DFT results

Q: What does ωB97X-D3(BJ) give for TiF$_{4}$ + Ga(CH$_{3}$)$_{3}$ → Ti(CH$_{3}$)F$_{3}$ + Ga(CH$_{3}$)$_{2}$F (gas-phase ligand exchange)?
A: The Ti-F distance (reacting bond in the first reactant) is 1.74 Å, the Ti-F Mayer bond order (reacting bond in the first reactant) is 0.98, the Hirshfeld charge on the Ti in the first reactant is 0.84 e, the Ga-C distance (reacting bond in the second reactant) is 1.97 Å, the Ga-C Mayer bond order (reacting bond in the second reactant) is 1.03 and the Hirshfeld charge on the Ga in the second reactant is 0.52 e.

Q: What does ωB97X-D3(BJ) give for the saddle point for the gas-phase TiF$_{4}$ + Ga(CH$_{3}$)$_{3}$ → Ti(CH$_{3}$)F$_{3}$ + Ga(CH$_{3}$)$_{2}$F ligand-exchange reaction (S = 0 pathway, step 1 of 2)?
A: The Ti-F distance (bond that the reaction breaks) is 1.93 Å, the Ti-F Mayer bond order (bond that the reaction breaks) is 0.52, the Ga-C distance (bond that the reaction breaks) is 2.16 Å, the Ga-C Mayer bond order (bond that the reaction breaks) is 0.47, the Ti-C distance (bond that the reaction forms) is 2.32 Å and the Ti-C Mayer bond order (bond that the reaction forms) is 0.66.